Calculated properties

GaVO$_{4}$ (No. 227); r²SCAN (remark: doubtful); mean electron effective mass: 2.16 m_e
CaSc$_{2}$O$_{4}$ (No. 227); GGA-PBEsol; mean electron effective mass: 0.84 m_e
LaSbO$_{4}$ (No. 15); TASK; mean electron effective mass: 0.58 m_e
GaSbSe$_{4}$ (No. 112); LDA (remark: doubtful: it relaxed to a cell whose proportions differ from the given one's by over 8%); mean electron effective mass: 0.26 m_e